First-principles data

ZnFeSn2O6 [P1] | r2SCAN+U (remark: the magnetic order is undecided) | magnetization M 0.0 μB per atom
La4BiAuO4 [Cmmm] | PBE | magnetization M 0.0 μB per atom
LaTiSi [I4/mmm] | PBE | magnetization M 0.0 μB per atom
monoclinic ScOF [P21/c] | r2SCAN+rVV10 | magnetization M 0.0 μB per atom
Ba3ZnO4 [R-3c] | r2SCAN | magnetization M 0.0 μB per atom
Rb2SmSc2SbO8 [P-1] | r2SCAN+rVV10 (remark: 4f moments left out) | magnetization M 0.0 μB per atom
BiTaSe3 [Pma2] | PBE | magnetization M 0.0 μB per atom
Tl3AlF6 [I4/m] | PBE | magnetization M 0.0 μB per atom
CsMn2SbS [I4mm] | r2SCAN+rVV10 | magnetization M 0.0 μB per atom
LuOF [P4/nmm] | r2SCAN | magnetization M 0.0 μB per atom
VWO4 [P21212] | r2SCAN | magnetization M 0.0 μB per atom
MnCoB [Pnma] | r2SCAN | magnetization M 1.5 μB per atom